DFT results

At the PBEsol level, Al2O3 [R-3] (-3% biaxial strain in the (0001) plane) shows a strain energy Es of 28.64 meV/atom and a mean in-plane stress (negative in compression) of -17.70 GPa.
According to PET-MAD-S 1.6 (machine-learned potential), CuCl [I41/amd] (+0.8% uniaxial strain along [100]) has a strain energy Es of 0.092 meV/atom and a uniaxial normal stress (compression negative) of 0.173 GPa.
According to PBE+D3(BJ), trigonal HfSnS4 [P-3m1, no. 164] (+0.5% uniaxial deformation along [11-20]) has a strain energy Es of 0.219 meV/atom and a uniaxial normal stress (compression negative) of 0.625 GPa.
At the PET-OMat-S (machine-learned potential) level, GeSiO4 [P21] (+2% uniaxial strain along [100]) shows a strain energy Es of 1.024 meV/atom and a uniaxial normal stress (compression negative) of 1.073 GPa.
According to LDA, h-boron nitride [P6_3/mmc, no. 194] (+3% uniaxial deformation along [1-100]) has a strain energy Es of 19.66 meV/atom and a uniaxial normal stress (compression negative) of 25.13 GPa.
According to MS2, cubic Si4Ge3C [P-43m, no. 215] (under uniaxial strain of -1.5% in the [111] direction, other dimensions fixed) (remark: doubtful: it includes the strain energy of another functional's geometry) has a strain energy Es of -2.041 meV/atom.
At the LDA level, CdSnO3 [C2/m] (-2% biaxial strain in the (001) plane) (remark: doubtful) shows a strain energy Es of 4.796 meV/atom.
According to PET-OMat-S (machine-learned potential), ZrTiNb2N4 [R3m] (+1% biaxial strain in the (0001) plane) has a strain energy Es of 2.054 meV/atom and a mean in-plane stress (negative in compression) of 3.015 GPa.
At the PET-OMat-S (machine-learned potential) level, monoclinic AlWMo2 [P2/m, no. 10] (+1.6% equibiaxial strain in (100)) shows a strain energy Es of 9.534 meV/atom and a mean in-plane stress (negative in compression) of 5.949 GPa.
At the PBEsol level, cubic yttrium zirconate [Fd-3m, no. 227] (-1.6% equibiaxial strain in (001)) shows a strain energy Es of 7.379 meV/atom and a mean in-plane stress (negative in compression) of -5.798 GPa.
According to SevenNet-0 (machine-learned potential), Hf2TiVO8 [Cm] (-2% biaxial strain in the (100) plane) has a strain energy Es of 7.371 meV/atom and a mean in-plane stress (negative in compression) of -4.449 GPa.
At the MACE-MPA-0 (machine-learned potential) level, orthorhombic TiW2NbO8 [Pmmm, no. 47] (under uniaxial strain of +3% in the [010] direction, other dimensions fixed) (remark: doubtful: it relaxed to a cell whose proportions differ from the given one's by over 8%) shows a strain energy Es of 10.70 meV/atom and a uniaxial normal stress (compression negative) of 9.356 GPa.
According to EAM (force field), tetragonal Fe2CoPt5Ni2 [P4mm, no. 99] (+0.5% equibiaxial strain in (100)) has a strain energy Es of 0.553 meV/atom and a mean in-plane stress (negative in compression) of 1.383 GPa.
At the PET-OMat-S (machine-learned potential) level, tetragonal ordered Hf0.25Zr0.75O2 [P-4m2, no. 115] (+1.5% equibiaxial strain in (001)) shows a strain energy Es of 8.478 meV/atom and a mean in-plane stress (negative in compression) of 7.673 GPa.
According to PET-OMAD-S (machine-learned potential), rhombohedral WSn3S8 [R-3m, no. 166] (-1.6% equibiaxial strain in (0001)) has a strain energy Es of 2.502 meV/atom and a mean in-plane stress (negative in compression) of -1.146 GPa.
At the PET-OMAD-S (machine-learned potential) level, trigonal InAl5N6 [P3m1, no. 156] (-1.6% equibiaxial strain in (0001)) shows a strain energy Es of 7.328 meV/atom and a mean in-plane stress (negative in compression) of -6.692 GPa.